Computed values

[r2SCAN] ordered In0.5Al0.25Ga0.25Se [P1]: volume = 28 Å³/atom
[r2SCAN] Al2Rh [Cmcm]: volume = 14 Å³/atom